{"formula": "VCoSb", "sg": "F-43m", "case": "Ta substituting for V, 1 in 8", "xc": "SCAN", "total spin moment ms of the cell [μ_B]": 8.026, "maximum site-projected spin moment [μ_B]": 1.827}
{"formula": "In₃P₂As", "sg": "P3m1", "case": "point defect V_As⁰, 24-atom cell", "xc": "PBEsol", "remark": "doubtful: the moment doesn't fit the electron count, so bands are partly filled on this k-mesh", "total spin moment ms of the cell [μ_B]": 0.553, "maximum site-projected spin moment [μ_B]": 0.056}
{"formula": "KLaTi₂O₆", "sg": "P4/mmm", "case": "point defect N_O (site 2 of 3), 4.17% N", "xc": "LDA", "total spin moment ms of the cell [μ_B]": 1, "maximum site-projected spin moment [μ_B]": 0.364}
{"formula": "GeSiO4", "sg": "C2221", "case": "Ag substituting for Si, 1 in 4", "xc": "PBE", "total spin moment ms of the cell [μ_B]": 1, "maximum site-projected spin moment [μ_B]": 0.246}
{"formula": "CaSO₄", "sg": "F-43m", "case": "point defect V_S⁰, 24-atom cell", "xc": "PBE", "total spin moment ms of the cell [μ_B]": 6}
{"formula": "inverse perovskite LiBaH₃", "case": "point defect V_H⁰, 40-atom cell", "xc": "PBEsol", "total spin moment ms of the cell [μ_B]": 1, "maximum site-projected spin moment [μ_B]": 0.022}
{"formula": "CaH12O6Br2", "sg": "P321", "case": "neutral Br interstitial, 42-atom cell", "xc": "r²SCAN", "total spin moment ms of the cell [μ_B]": 1, "maximum site-projected spin moment [μ_B]": 0.374}
{"formula": "BeBr2", "sg": "Ibam", "case": "B substituting for Be, 25% B", "xc": "r2SCAN+D3(BJ)", "total spin moment ms of the cell [μ_B]": 1, "maximum site-projected spin moment [μ_B]": 0.396}
{"formula": "MgAl2HfO6", "sg": "Imm2", "case": "Bi substituting for Mg, 1 in 4", "xc": "BLYP", "total spin moment ms of the cell [μ_B]": 1, "maximum site-projected spin moment [μ_B]": 0.386}
{"formula": "K₂GeF₆", "sg": "P-3", "case": "point defect Fᵢ⁰, 27-atom cell", "xc": "r²SCAN", "total spin moment ms of the cell [μ_B]": 1, "maximum site-projected spin moment [μ_B]": 0.638}
{"formula": "GaAl₂PAs₂", "sg": "Pm", "case": "point defect Hᵢ⁰, 24-atom cell", "xc": "PBE", "remark": "doubtful", "total spin moment ms of the cell [μ_B]": 0.258, "maximum site-projected spin moment [μ_B]": 0.044}
{"formula": "AlBN₂", "sg": "P3m1", "case": "point defect V_B⁰ (site 2 of 2), under -2% of biaxial strain in the (0001) plane (on the ordered crystal's own axes), 32-atom cell", "xc": "PBE", "total spin moment ms of the cell [μ_B]": 1, "maximum site-projected spin moment [μ_B]": 0.185}
{"formula": "ordered Hf₀.₅Zr₀.₅SiO₄", "sg": "I-4m2", "case": "point defect V_Si⁰ (site 1 of 2), 36-atom cell", "xc": "LDA", "total spin moment ms of the cell [μ_B]": 3.999, "maximum site-projected spin moment [μ_B]": 0.695}
{"formula": "YAlO3", "sg": "R32", "case": "Zr substituting for Y, 1 in 8", "xc": "PBEsol", "total spin moment ms of the cell [μ_B]": 0.998, "maximum site-projected spin moment [μ_B]": 0.476}
{"formula": "PbBr₂", "case": "point defect Sb_Pb in a sheet, 25% Sb", "xc": "r²SCAN", "total spin moment ms of the cell [μ_B]": 1, "maximum site-projected spin moment [μ_B]": 0.349}
{"formula": "Al₃P₂As", "sg": "P3m1", "case": "point defect Pᵢ⁰, under -1.2% of biaxial strain in the (0001) plane ({111} on the underlying cubic axes), 24-atom cell", "xc": "PBEsol", "remark": "doubtful: the moment doesn't fit the electron count, so bands are partly filled on this k-mesh", "total spin moment ms of the cell [μ_B]": 0.781, "maximum site-projected spin moment [μ_B]": 0.195}
{"formula": "ordered AlTe₀.₅Se₀.₅", "sg": "P3m1", "case": "point defect Sb_Te (site 1 of 2), 1 in 8", "xc": "HSE06", "remark": "doubtful", "total spin moment ms of the cell [μ_B]": 0.499, "maximum site-projected spin moment [μ_B]": 0.131}
{"formula": "TiSi₆C₇", "sg": "R3m", "case": "point defect Al_Si (site 6 of 6), 16.7% Al", "xc": "PBE", "remark": "doubtful", "total spin moment ms of the cell [μ_B]": 0.286, "maximum site-projected spin moment [μ_B]": 0.177}
{"formula": "monoclinic WO3", "sg": "P21/c", "case": "neutral O vacancy (site 1 of 6), 32-atom cell", "xc": "PBEsol", "remark": "doubtful: the moment doesn't fit the electron count, so bands are partly filled on this k-mesh", "total spin moment ms of the cell [μ_B]": 0.526, "maximum site-projected spin moment [μ_B]": 0.124}
{"formula": "calcite CaCO₃", "sg": "R-3c", "case": "point defect V_Ca⁰, 40-atom cell", "xc": "WC", "total spin moment ms of the cell [μ_B]": 2, "maximum site-projected spin moment [μ_B]": 0.093}
{"formula": "ordered Ge₀.₁₈₇₅Si₀.₈₁₂₅", "sg": "Pm", "case": "point defect V_Si⁰ (site 10 of 13), 32-atom cell", "xc": "LDA", "total spin moment ms of the cell [μ_B]": 0.002, "maximum site-projected spin moment [μ_B]": 0.000}
{"formula": "alpha-GeTe", "sg": "R3m", "case": "neutral Te-on-Ge antisite, under +1.6% of biaxial strain in the (0001) plane, 32-atom cell", "xc": "PBE0", "total spin moment ms of the cell [μ_B]": 2, "maximum site-projected spin moment [μ_B]": 0.479}
{"formula": "BeMg2S2Se", "sg": "P3m1", "case": "neutral Be vacancy, 24-atom cell", "xc": "r²SCAN", "total spin moment ms of the cell [μ_B]": 2, "maximum site-projected spin moment [μ_B]": 0.393}
{"formula": "ordered Cd₀.₇₅Zn₀.₂₅S₀.₇₅Se₀.₂₅", "sg": "Pm", "case": "point defect Ag_Zn, 1 in 4", "xc": "PBEsol", "remark": "doubtful", "total spin moment ms of the cell [μ_B]": 0.373, "maximum site-projected spin moment [μ_B]": 0.052}